{"formula": "ordered Zr₀.₂₅Ti₀.₇₅Si₂", "sg": "Amm2", "xc": "r2SCAN+SOC", "N(E) within ~0.4 eV of E_F [states/eV per atom]": 0.265}
{"formula": "V2NbTe6", "sg": "C2/m", "case": "neutral Te interstitial, 27-atom cell", "xc": "DFT (PBEsol)", "N(E) within ~0.4 eV of E_F [states/eV per atom]": 0.655, "spin polarization ratio near the Fermi energy [%]": 5.86, "cell spin magnetic moment [μB]": 2.297, "largest local magnetic moment (spin contribution) [μB]": 1.732}